| crystal | system | theory | remark | energy change on moving the solute from its most stable bulk Cu site to the most stable segregation site (negative if bound) [eV] |
|---|---|---|---|---|
| Ru impurity at the fcc Cu Σ9 (221)[1$\bar{1}$0] symmetric tilt GB | 1.3 solute atoms per nm² | DFT (PBEsol) | the same calculation in r2SCAN missed its lab check; the solute's site lies off the boundary plane | 0.01 |